Compound, Space group, Case, Functional, Remark, Result
Co3IrNi, "R3m, rhombohedral", -, DFT-r2SCAN, without LO-TO splitting, highest optical phonon frequency at Γ 281 cm⁻¹
SiW, -, "(101)-oriented film, thickness of about 11 Å, with substitution of the outermost Si by Ge", DFT-r2SCAN, -, electronic DOS in a window of about ±0.2 eV centered on the Fermi energy 0.329 states/eV per atom
SrGe2I6, C2/m, -, DFT (LDA), doubtful, orientationally averaged effective hole mass (harmonic average) 1.164 m_0
Bi2MgTe4, -, isolated sheet, DFT-r2SCAN, -, lattice constant a 4.365 Å; geometric thickness (center to center of the outermost atoms) 10.90 Å
Y3Sc4AlN8, P2, "neutral Al-on-Sc antisite (site 4 of 4), 32-atom cell", r²SCANh, -, calculated widest band gap in the vicinity of the Fermi level 1.345 eV; calculated energy separation between the highest filled and lowest empty states 1.345 eV
Rh3Ti(111) slab, "Pm-3m, cubic", 6.6 Å thin film, MS-PBEl, -, work function Φ 4.73 eV
Cl5Cs2MoO(100) slab, "I4mm, tetragonal", 14.3 Å thin film, DFT (LDA), -, conduction band minimum below the vacuum level 4.84 eV
LaY4Ag, P4/mmm, "(110) surface, 10.1 Å film", DFT-PBEsol, -, electronic DOS in a window of about ±0.2 eV centered on the Fermi energy 1.431 states/eV per atom
Al2AsSb, Pm, -, DFT-r2SCAN, -, lattice constant a 7.266 Å; b-axis length 4.194 Å; lattice parameter c 10.28 Å
AlGa2Y6, "P-62m, hexagonal", "neutral vacant Y site (Va_Y) (12-fold site), 27-atom supercell, referenced to the pure elements", SOGGA, doubtful: it includes the strain energy of another functional's geometry, E_f 1.66 eV
HfVF6, Fm-3m, "neutral F vacancy, 32-atom cell", DFT-r2SCAN, -, calculated widest band gap in the vicinity of the Fermi level 1.507 eV; calculated energy separation between the highest filled and lowest empty states 1.507 eV
Pd3Se2(0001) slab, "R32, rhombohedral", 10.4 Å thin film, DFT-PBEsol, -, surface energy γ 1.16 J/m²
AlNTi2 MAX phase, -, -, DFT-r2SCAN, -, electronic DOS in a window of about ±0.4 eV centered on the Fermi energy 0.427 states/eV per atom
Mg4Zn3(0001) slab, "P6_3/m, hexagonal", 6.9 Å thin film, DFT-r2SCAN, -, surface energy γ 0.72 J/m²
BaCa2MgSi2O8, P-3, "Fe substituting for Si, 1 in 6", DFT-PBEsol, -, net magnetic moment of the simulation cell (spin only) 4 μB; maximum local spin moment 2.749 μB
TiNbV4, F-43m, "neutral V-on-Ti antisite, 24-atom cell, from the pure elements", LAK, doubtful: it includes the strain energy of another functional's geometry, E_f -0.10 eV
Au2Pd2Zn, "Fmmm, orthorhombic", -, DFT-PBEsol, -, V/N 15.2 A^3/atom
ScY2Zn(110) slab, "P4mm, tetragonal", 9.7 Å thin film, HISS, -, electronic DOS in a window of about ±0.2 eV centered on the Fermi energy 0.877 states/eV per atom
MgNa6Sn2, "C2/m, monoclinic", -, DFT-r2SCAN, -, V/N 29.7 A^3/atom
Cu2Ga7Y3, "R-3m, rhombohedral", "neutral interstitial B atom (B_i), 48-atom supercell, referenced to the pure elements", DFT-PBEsol, -, E_f 2.10 eV
AgAs2, P21/c, "(001) surface, 11.5 Å film", DFT-r2SCAN, doubtful, work function Φ 5.10 eV
Hf2Se8TiZr, "P2/m, monoclinic", "isolated sheet, 1-layer slab", rVV10, -, conduction band minimum below the vacuum level 5.38 eV
strontium stannate, "P2_1/m, monoclinic", "substitutional P impurity at the O site (P_O) (site 2 of 3), 1 of 18 replaced", DFT-PBEsol, -, calculated energy separation between the highest filled and lowest empty states 0.576 eV
Ge2PdPt3(110) slab, "Pmc2_1, orthorhombic", 9.9 Å thin film, DFT-r2SCAN, -, electronic DOS in a window of about ±0.2 eV centered on the Fermi energy 0.338 states/eV per atom